DFT results

| Crystal | Space group | Case | Theory | Remark | Result |
|---|---|---|---|---|---|
| AuIr₃Y₂Si₄ | C222 | neutral Si_Au defect, supercell size: 40 atoms | rev-vdW-DF2 | - | mean density of states in a window of roughly ±0.4 eV centred on EF 0.505 states/eV per atom |
| Sn₂SrTe₃ | Pmc2₁ | (110) face, film thickness 12.1 Å | MACE-MPA-0 (machine-learned potential) | - | γ_surf 0.24 J/m² |
| InCu₈ | I4/mmm | (100) face, film thickness 11.6 Å | LDA | - | work function 4.44 eV |
| Ti₂Mg₂SrO₇ | Imm2 | neutral Oᵢ defect, 24 atoms per supercell, pure elements as reference | r2SCAN+D3(BJ) | doubtful: it includes the strain energy of another functional's geometry | E_f 1.33 eV |
| Fe2P2O7 | C2/m | (010) surface, 4.0 Å film | PBEsol+DMFT | - | largest long-lived d-shell local moment in the paramagnetic state 3.859 μB; maximum short-time (τ = 0) d-shell moment 3.879 μB |
| Co₉GdSi₂ | I4₁/amd | Mn_Co defect (12-fold site), 1 of 18 replaced | GAM | doubtful: it includes the strain energy of another functional's geometry | substitutional energy -0.47 eV |
| In₇P₅Sb₂ | P1 | Cd_In defect (site 1 of 7), 1 of 14 replaced | HSE06 | - | calculated largest Eg near the Fermi energy 0.524 eV; calculated electronic gap between occupied and empty levels 0.000 eV |
| AlIn₂As₃ | P3̄m1 | (101̄0) face, film thickness 6.8 Å | PBEsol | - | calculated bandgap energy 0.00 eV |
| InCdPS | R3m | (112̄0) face, film thickness 8.3 Å | r2SCAN | - | E_vac − E_CBM 3.97 eV |
| TlU₂Se₆ | Immm | (100) face, film thickness 7.8 Å | PBEsol | - | mean nearest-neighbor separation 2.688 angstrom; extent of the slab's atomic coordinates along the surface normal 6.263 angstrom; min. internuclear distance 2.363 angstrom |
| Zn₅Pd₆Hf | Cmmm | - | PET-OMat-S (machine-learned potential) | - | K0 140 GPa |
| Zr5Sb3S | P63/mcm | - | N12 | - | mean density of states in a window of roughly ±0.4 eV centred on EF 0.539 states/eV per atom |
| NbSn2Te3SSe2 | Cm | - | r2SCAN+D3(BJ) | - | formation enthalpy -0.44 eV/atom |
| Ga2AlAsP2 | C2221 | - | PBEsol | - | K0 80 GPa |
| FeNi4Al3 | Cmmm | - | PET-OMat-S (machine-learned potential) | not the ground state | θD from the mean sound velocity 429.9 K |
| AuPt₃ | Pmmm | (110) face, film thickness 6.9 Å | HSE06 | doubtful: it includes the strain energy of another functional's geometry | γ_surf 1.41 J/m² |
| Al₂ScCa₂Se₆ | C2 | - | PET-MAD-S 1.6 (machine-learned potential) | - | transverse acoustic velocity vT in polycrystalline form 2.894 km/s; θD from the mean sound velocity 332.1 K |
| ZnAu₂Pd₉ | P4/mmm | Ag_Pd defect (site 2 of 4), 1 of 36 replaced | r2SCAN | - | mean density of states in a window of roughly ±0.4 eV centred on EF 0.952 states/eV per atom |
| TaMo3 | P4/mmm | W substituting for Mo (site 1 of 4), 1 in 24 | PBEsol | - | substitutional energy 0.18 eV |
| Gd2Si2O7 | C2/m | neutral O vacancy (site 1 of 3), 33-atom cell, from the pure elements | r2SCAN | doubtful: it includes the strain energy of another functional's geometry | E_f 6.17 eV |
| AgIr₃Sc₄ | P4/mmm | neutral V_Ir defect (8-fold site), 32 atoms per supercell, pure elements as reference | OFR2 | doubtful: it includes the strain energy of another functional's geometry | E_f 2.38 eV |
| CoFeTi₂Sb₂ | I4̄2d | neutral V_Fe defect, supercell size: 24 atoms | PBEsol+DMFT | - | largest long-lived d-shell local moment in the paramagnetic state 0.932 μB; maximum short-time (τ = 0) d-shell moment 1.871 μB |
| InPt₂Pu₂ | P4/mbm | - | optB86b-vdW | not the ground state | magnetic moment 2.05 μ_B/atom |
| GaZn₄Ca₅ | P4/mmm | (101) face, film thickness 10.6 Å | HSE06 | - | work function 3.02 eV |
| RuZr₅ | C2/m | Ti_Zr defect (13-fold site), 1 of 30 replaced | HSE12s | - | mean density of states in a window of roughly ±0.4 eV centred on EF 0.887 states/eV per atom |
| W₃NbS₅Te₃ | P3m1 | neutral W_Te defect (site 1 of 3), supercell size: 36 atoms | optB86b-vdW | - | mean density of states in a window of roughly ±0.4 eV centred on EF 0.409 states/eV per atom |
| CuCo₆ | C2/m | Ru_Co defect (next to 10 Co and 2 Cu), 1 of 30 replaced | PBEsol | - | mean density of states in a window of roughly ±0.4 eV centred on EF 1.098 states/eV per atom; spin polarisation of the electronic states near the Fermi level -54.19 %; total spin moment per cell 47.24 μB; max. atomic spin moment ms 1.711 μB |
| AlZn₂SrSi | I4mm | (100) face, film thickness 6.4 Å | LDA | - | work function 3.33 eV |
| MnSn₂ (manganese distannide) | I4/mcm | Y_Sn defect, 1 of 16 replaced | r2SCAN | doubtful | substitutional energy -1.47 eV |
| CoLaBC | P4/nmm | (001) face, film thickness 7.7 Å | HISS | doubtful: it includes the strain energy of another functional's geometry | γ_surf 0.24 J/m² |
| TiKS₂ | R3m | neutral V_K defect, supercell size: 28 atoms | LDA | - | mean density of states in a window of roughly ±0.4 eV centred on EF 0.667 states/eV per atom |
| HgRbCsTe | F4̄3m | neutral Te_Hg defect, supercell size: 32 atoms | PBEsol | - | total spin moment per cell 2 μB; max. atomic spin moment ms 0.709 μB |